At the r2SCAN level, Ca5N2SSe [#8] shows a ΔH_mix relative to Ca5N2Se2 (C2/m) and Ca5N2S2 (C2/m) of 2.413 meV per atom.